{"compound": "ligand-exchange pathway from Nb(CH3)3F2 + Al(CH3)3 to Nb(CH3)4F + Al(CH3)2F in the gas phase", "method": "PBE0-D3(BJ)//ωB97X-D3(BJ)", "remark": "not checked against measurements", "reaction enthalpy at 298 K [kJ/mol]": 32.8}
{"compound": "the gas-phase protolysis TiH3Br + H2 → TiH4 + HBr", "method": "PW6B95-D3(BJ)//ωB97X-D3(BJ)", "remark": "the same calculation in ωB97M-V missed its lab check on transition metals' reaction enthalpies", "reaction enthalpy at 298 K [kJ/mol]": 203.9}